DFT results

Q: What does r2SCAN+rVV10 give for trisodium niobate (C2/c)?
A: The shear modulus of elasticity is 54 GPa and the Young's modulus E is 134 GPa.

Q: What does r²SCAN give for Al3 O8 Re1 (Cmmm)?
A: The shear modulus of elasticity is 132 GPa and the Young's modulus E is 329 GPa.

Q: What does r²SCAN give for Cu1 Nb2 Ti1 (R$\bar{3}$m)?
A: The shear modulus of elasticity is 41 GPa and the Young's modulus E is 114 GPa.

Q: What does r²SCAN give for N2 W3 (R$\bar{3}$m)?
A: The shear modulus of elasticity is 179 GPa and the Young's modulus E is 465 GPa.

Task: estimate the r2SCAN+rVV10 result for Hg1 Se2 W1 (P$\bar{6}$m2).
Answer: shear modulus of elasticity 22 GPa and Young's modulus E 56 GPa

Task: estimate the r²SCAN result for Ba1 Hf2 K3 O12 W2 (P$\bar{4}$m2).
Answer: shear modulus of elasticity 117 GPa and Young's modulus E 291 GPa

Experiment gives PbNb2O6 (phase not stated) a Young's modulus of 29 GPa (ceramic, poled).
Q: What does r²SCAN give for lead niobate (C2/c)?
A: The shear modulus of elasticity is 53 GPa and the Young's modulus E is 137 GPa.

Q: What does r²SCAN give for Be3V2O8 (C2)?
A: The shear modulus of elasticity is 67 GPa and the Young's modulus E is 169 GPa.

Q: What does r2SCAN+rVV10 give for Cu1 Se4 Tl1 (P2$_1$2$_1$2$_1$)?
A: The shear modulus of elasticity is 10 GPa and the Young's modulus E is 27 GPa.

Q: What does r²SCAN give for ZrCoBi (F-43m)?
A: The shear modulus of elasticity is 70 GPa and the Young's modulus E is 178 GPa.

Q: What does r²SCAN give for Ta9 W1 (P4/m)?
A: The shear modulus of elasticity is 70 GPa and the Young's modulus E is 189 GPa.

Task: estimate the r2SCAN+rVV10 result for Au1 K1 Rb1 Sb1 (Pmmn).
Answer: shear modulus of elasticity 8 GPa and Young's modulus E 22 GPa

Q: What does r²SCAN give for Na1 Sb1 Se2 (C2/c)?
A: The shear modulus of elasticity is 14 GPa and the Young's modulus E is 36 GPa.

Task: estimate the r²SCAN result for As2 Co2 K1 (I4/mmm).
Answer: shear modulus of elasticity 36 GPa and Young's modulus E 87 GPa

Q: What does r²SCAN give for Be1 Rh4 Si2 (Pnma)?
A: The shear modulus of elasticity is 101 GPa and the Young's modulus E is 265 GPa.

Task: estimate the r²SCAN result for Be3 Cu4 Zn1 (P4/mmm).
Answer: shear modulus of elasticity 68 GPa and Young's modulus E 176 GPa

Task: estimate the r2SCAN+rVV10 result for Ag3 O4 Rb10 (R$\bar{3}$m).
Answer: shear modulus of elasticity 10 GPa and Young's modulus E 26 GPa

Q: What does r2SCAN+rVV10 give for Cd2SnSiAs4 (I-4)?
A: The shear modulus of elasticity is 29 GPa and the Young's modulus E is 76 GPa.

Q: What does r²SCAN give for Pd1 Ti4 (I4/mmm)?
A: The shear modulus of elasticity is 43 GPa and the Young's modulus E is 116 GPa.

Q: What does r2SCAN+rVV10 give for As2 Mg1 (P4$_1$2$_1$2)?
A: The shear modulus of elasticity is 19 GPa and the Young's modulus E is 50 GPa.

Task: estimate the r²SCAN result for Ag1 Sc1 Se2 (Fd$\bar{3}$m).
Answer: shear modulus of elasticity 24 GPa and Young's modulus E 64 GPa

Q: What does r2SCAN+rVV10 give for Pb10Hf3Sn7O30 (R3)?
A: The shear modulus of elasticity is 69 GPa and the Young's modulus E is 177 GPa.

Q: What does r²SCAN give for Be4 Mo1 O7 (F$\bar{4}$3m)?
A: The shear modulus of elasticity is 115 GPa and the Young's modulus E is 291 GPa.

Task: estimate the r2SCAN+rVV10 result for Zr3Tl (Pm-3m).
Answer: shear modulus of elasticity 53.5 GPa and Young's modulus E 137 GPa